At the DFT-LDA level, perovskite SrTiO3 with 6 Ca for Sr and 6 Zr for Ti in 8 formula units (one quasi-random cell, stress-free, space group P1, pseudocubic axes a ≤ b ≤ c) (remark: not checked against measurements; the perovskite cell's tilts and polarity may come from its cation order; omits the quantum motion that keeps real SrTiO3 non-polar; includes local shifts around the defects) shows an average polar displacement of Ti along a of 0.045 Å, a mean Ti polar displacement ⟨u_b⟩ of 0.032 Å and a c component of the average Ti polar displacement of 0.125 Å.